DFT results

We ran HISS on a Si dangling bond (backed by two C and one N) with an added S near the nitrided SiO<sub>2</sub>/4H-SiC(11-20) interface (0.7 Å into the 4H-SiC from interface 2) (remark: one site in one model; a lower structure may be missing; the same calculation in HSE06 missed its lab check) and found that its defect level (0/-1) above E<sub>V</sub> of 4H-SiC is 1.82 eV.